Simulation summary

Task: estimate the LAK result for Sr2Cu6P5 [I4/mmm] (crystal structure from r2SCAN).
Answer: average carrier speed at the Fermi level 5.70 ×10⁵ m/s

Q: What does transition-state theory on r2SCAN+rVV10 give for the reaction Hf(NMe2)4 → Hf(NMe2)3* + NMe2* (Hf(NMe2)4 = tetrakis(dimethylamido)hafnium) at a full inhibitor layer of methoxytrimethylsilane (bound by SiMe3(OMe) → SiC4H11O* + ½ H2; 2.5 per nm²) on bare Ru(0001) (1.57 nm² cell, gas at 10 Pa) (remark: not checked against measurements; from a constrained structure, not a true saddle; the inhibitors move aside, over an unknown barrier; the product can fall back, so it assumes a further step that takes 1 s; with estimated vibrations)?
A: The common logarithm of the net per-site reaction rate in s⁻¹ at 150 °C, competition from other reactions ignored is -17.5, the common logarithm of the net per-site reaction rate in s⁻¹ at 250 °C, competition from other reactions ignored is -18.0 and the common logarithm of the net per-site reaction rate in s⁻¹ at 350 °C, competition from other reactions ignored is -18.3.

Task: estimate the PBE0-D3(BJ)//ωB97X-D3(BJ) result for the gas-phase reaction e + Ca(OH) → OH⁺ + Ca + 2e (remark: not checked against measurements).
Answer: thermochemical onset at 0 K 17.04 eV

Task: estimate the r2SCAN result for decohesion between adjacent (11-20) planes in WC [P-6m2] (WC-type, cleaved between atomic planes spaced 1.46 Å apart, both surfaces W/C-terminated) (remark: r2SCAN probably overstates the clean faces' magnetism).
Answer: unrelaxed separation energy at an opening displacement of 0.15 Å 0.315 J m⁻², unrelaxed separation energy at an opening displacement of 0.3 Å 1.073 J m⁻², unrelaxed separation energy at an opening displacement of 0.45 Å 2.056 J m⁻², unrelaxed separation energy at an opening displacement of 0.55 Å 2.760 J m⁻², unrelaxed separation energy at an opening displacement of 0.6 Å 3.113 J m⁻² and unrelaxed separation energy at an opening displacement of 0.8 Å 4.468 J m⁻²

Q: What does HSE06 on r2SCAN geometries give for an O atom (neighbours Zn at 1.90 Å (which has 4 O), In at 2.05 Å (5 O), In at 2.14 Å (6 O); 2.43 Å from the defect) at an O vacancy holding two H (charge +1; as two H on metals; the missing O was bonded to 2 In and 1 Ga; nearest metals Ga at 1.7 Å, In at 2.1 Å, Zn at 3.1 Å, In at 3.3 Å and Zn at 3.3 Å) in amorphous oxide with a metal composition of In:Ga:Zn = 5:1:6 (remark: a learned potential made the glass; the structure isn't a minimum in HSE06; this form is never the stable one in HSE06)?
A: The s-like net spin within the atom's PAW radius is 0.005 electrons and the np↑ − np↓ within the atomic PAW sphere is 0.126 electrons.

Task: estimate the PBEsol result for Mo-site Ni in the (112)[1-10] symmetric tilt GB of MoSi2 (C11b) (solute coverage 1.22 atoms/nm²) (remark: not checked against measurements).
Answer: segregation energy from the same sort of site in bulk MoSi2 (negative if bound) at the most stable site -0.62 eV

Task: estimate the LDA on r2SCAN+rVV10 geometries result for the 6-cation-layer free-standing (0001) slab of hexagonal wurtzite AlN (P63mc) (2×2 surface unit cell, area 33 Å², 4 Cl⁻ added to the positively charged face and an equal number of H⁺ to the negatively charged face) (remark: not checked against measurements; unsure, as the film's gap is nearly or fully closed in r2SCAN+rVV10; sensitive to the arrangement of H).
Answer: ΔE_vac (P+ surface minus P− surface) 4.74 eV

Q: What does HSE06 give for a Si dangling bond (backed by three Si) with added Cl near the interface of nitrided SiO2 on Si(001) (distance from interface 1 into the Si: 1.4 Å) (remark: one site in one model; shallow levels aren't counted; a lower structure may be missing)?
A: The charge state stable for all Fermi levels in the Si band gap is 0.00 e.

Q: What does optB88-vdW//r2SCAN+rVV10 give for the reaction aniline → NHPh* + H* (by N-H scission) on a-Al2O3 with an OH site density of 7.2 sites/nm² (supercell area of 1.11 nm²) (remark: r2SCAN+rVV10 missed its lab check on barriers; one patch of a glass that a learned potential made; other bonds change too; the slab has a lower form)?
A: The surface reaction barrier starting from the adsorbed state is 1.37 eV and the ETS relative to the separated reactants is -0.15 eV.

Q: What does harmonic transition-state theory on r2SCAN+rVV10//rev-vdW-DF2 give for H loss from AlH(N(CH3)2)* to form Al(N(CH3)2)* + H* on IrAl(110) (Al/Ir-terminated) (remark: the same calculation in rev-vdW-DF2 missed its lab check on barriers; a bond is so stretched that an adsorbate may be little more than its pieces)?
A: The log10 of the forward rate constant in s⁻¹ at 200 °C is 11.9, the log10 of the forward rate constant in s⁻¹ at 300 °C is 12.2 and the log10 of the forward rate constant in s⁻¹ at 400 °C is 12.4.

Q: What does r2SCAN give for an extra Mo atom in organosilicate glass (SiCOH) with CH2 as a quarter of its bridges (charge state +1, averaged over the lowest-energy site in each cell) (remark: this method missed its lab check; the glass is a bond-switching model)?
A: The nearest-neighbour distance from Mo is 1.85 Å.

Q: What does PBEsol (partly with r2SCAN force constants) + T-matrix and Boltzmann transport give for Ge-site Bi in zinc-blende Ge0.5Si0.5 (ordered host, 1×10²⁰ defects per cm³ in charge state +1, excluding free-carrier scattering) (remark: the same calculation in r2SCAN missed its lab check on dopants that give free carriers; the real, disordered material conducts heat much less well)?
A: The average inverse relaxation time for phonon-defect scattering at 0.5 THz (force-constant change ΔK only) is 0.0016 ns⁻¹, the average inverse relaxation time for phonon-defect scattering at 1 THz (force-constant change ΔK only) is 0.028 ns⁻¹, the average inverse relaxation time for phonon-defect scattering at 1.5 THz (force-constant change ΔK only) is 0.21 ns⁻¹, the average inverse relaxation time for phonon-defect scattering at 2 THz (force-constant change ΔK only) is 2.1 ns⁻¹, the average inverse relaxation time for phonon-defect scattering at 3 THz (force-constant change ΔK only) is 31 ns⁻¹ and the average inverse relaxation time for phonon-defect scattering at 4 THz (force-constant change ΔK only) is 18 ns⁻¹.